Within PET-OMAD-S (machine-learned potential), Sb substituting for Sn in SnGe6C (P3m1) (1 in 4) is found to have a substitutional energy of 0.96 eV.
Within LDA, a Ga-on-Ge substitution (Ga(Ge)) in SnGeSiN₄ (Imma) (1 out of 4) (remark: doubtful: it includes the strain energy of another functional's geometry) is found to have a substitutional energy of 1.25 eV.
A Mg-on-Ga substitution (Mg(Ga)) (next to 1 As and 3 Sb) in AlGa₂As₂Sb (P3m1) (1 out of 8) was studied in PBE (remark: doubtful), where its substitutional energy equals 0.33 eV.
A substitutional Ga dopant (Ga(C)) in C (Ia3̄) (1 out of 32) was studied in SevenNet-0 (machine-learned potential), where its substitutional energy equals 4.65 eV.
Within PET-OMAD-S (machine-learned potential), a P-on-S substitution (P(S)) (site 5 of 6) in Zn₂HgS₃ (P3m1) (1 out of 18) is found to have a substitutional energy of 1.44 eV.
An O-on-N substitution (O(N)) (4-fold site) in AlBN₂ (Pm) (1 out of 16) was studied in PBE (remark: doubtful: it includes the strain energy of another functional's geometry), where its substitutional energy equals -0.75 eV.
Cl substituting for Se (next to 2 Mo and 1 W) in NbW2MoSe8 (Pmm2) (1 in 16) was studied in MACE-MPA-0 (machine-learned potential) (remark: doubtful: it includes the strain energy of another functional's geometry), where its substitutional energy equals 0.62 eV.
A Bi-on-Nb substitution (Bi(Nb)) (site 3 of 3) in NbTaCN (Pm) (1 out of 6) was studied in PBEsol, where its substitutional energy equals 6.57 eV.
A Cl-on-S substitution (Cl(S)) in VMoS₂Se₂ (P6̄m2) (1 out of 8) was studied in PBE+D3(BJ), where its substitutional energy equals -0.46 eV.
Within PET-OMat-S+D3(BJ) (machine-learned potential), P substituting for Se (site 1 of 2) in Zn2SeTe (P2) (1 in 6) is found to have a substitutional energy of 1.12 eV.
Within LDA, Ge substituting for Ga (site 2 of 3) in Ga6AsN5 (P31m) (1 in 18) (remark: doubtful: it includes the strain energy of another functional's geometry) is found to have a substitutional energy of 1.83 eV.
A B-on-C substitution (B(C)) in Hf₄C₃N (Pm3̄m) (1 out of 12) was studied in PBE (remark: doubtful), where its substitutional energy equals 0.99 eV.
An Y-on-Eu substitution (Y(Eu)) in Cd₂EuAs₂ (P3̄m1) (1 out of 6) was studied in r²SCAN (remark: doubtful: it includes the strain energy of another functional's geometry), where its substitutional energy equals 0.88 eV.
Within PET-OMat-S (machine-learned potential), a Ge-on-In substitution (Ge(In)) in SnIn (Pm3̄m) (1 out of 16) is found to have a substitutional energy of 0.43 eV.
A Pb-on-Ta substitution (Pb(Ta)) in WNbTaP₃ (P3m1) (1 out of 4) was studied in PBEsol (remark: doubtful: it includes the strain energy of another functional's geometry), where its substitutional energy equals 5.95 eV.
A Ru-on-Mo substitution (Ru(Mo)) in MoNb₂CN₂ (P6̄m2) (1 out of 4) was studied in PET-MAD-S 1.6 (machine-learned potential), where its substitutional energy equals 2.13 eV.
Within AM05, a Te-on-As substitution (Te(As)) in Nb₄AsP₃ (Pmm2) (1 out of 4) (remark: doubtful: it includes the strain energy of another functional's geometry) is found to have a substitutional energy of 1.29 eV.
Within MACE-MPA-0 (machine-learned potential), Ag substituting for Mg in CaMgNi4 (F-43m) (1 in 4) is found to have a substitutional energy of 0.64 eV.
A Bi-on-Mg substitution (Bi(Mg)) in Mg₄SiGe (P4/mmm) (1 out of 16) was studied in PET-OMat-S (machine-learned potential), where its substitutional energy equals 1.77 eV.
A Se-on-N substitution (Se(N)) (next to 6 W) in W₂Ta₂CN₃ (P3m1) (1 out of 12) was studied in PBEsol, where its substitutional energy equals 4.76 eV.
Within PBE+D3(BJ), I substituting for Te (site 2 of 2) in Sn2SSeTe2 (P3m1) (1 in 8) is found to have a substitutional energy of -0.78 eV.
Within PBE, a Bi-on-W substitution (Bi(W)) (site 3 of 3) in MoW₃SSe₇ (P3m1) (1 out of 9) (remark: doubtful: it includes the strain energy of another functional's geometry) is found to have a substitutional energy of 4.66 eV.
C substituting for N in Ca2NCl (P-3m1) (1 in 9) was studied in LDA (remark: doubtful: it includes the strain energy of another functional's geometry), where its substitutional energy equals 5.26 eV.
Within r²SCAN, a Bi-on-Mo substitution (Bi(Mo)) (site 2 of 2) in Mo₃TiN₄ (P6̄m2) (1 out of 12) is found to have a substitutional energy of 5.87 eV.